According to transition-state theory on r2SCAN+rVV10, the reaction Hf-O + H2 → Hf-H + H-O of one molecule with one Hf-O bond in a-Hf2Si2O5N2 (at one 2.33 Å bond taken as typical, where the attacked hafnium bonds to 5 O and 2 N and the departing oxygen to 1 Si and 2 Hf, making angles of 87° and 108° with the bond) (remark: not checked against measurements; a learned potential made the glass; may be several orders of magnitude too high; the search is unsure in glasses with a metal; the attacked bond doesn't fully break; no tunnelling or back reaction) has a log10 of the number of reactions per bond per second at 25 °C when equilibrated with the gas at 1 bar of -23.5.